orthorhombic ordered Sn₀.₅Ge₀.₂₅Si₀.₂₅ in Pmm2, +0.75% (001) biaxial strain by DFT (LDA) => electronic density of states near the Fermi level (within about 0.2 eV) 0.041 states/eV per atom, energy relative to the unstrained structure 0.976 meV atom⁻¹, mean biaxial stress (tension positive) 0.768 GPa
Ti2Au2CuZnAl2 in P-4m2, on the lattice of Sc2Au2CuZnAl2 by DFT-r2SCAN => mean nearest-neighbor separation 2.759 Å, average nearest-neighbor distance at the 8-coordinate Ti site 2.776 Å
cubic Cs₂I₆MnSr in Fm3̄m by DFT-HSE06 => magnetic moment 0.50 Bohr magnetons per atom
monoclinic CsNO₂ in Cm by WC (remark: doubtful: it includes the strain energy of another functional's geometry) => ΔEf -0.97 eV per atom [lab value: CsNO2 (Pm-3m): formation enthalpy = -85 kcal/mol (298 K)]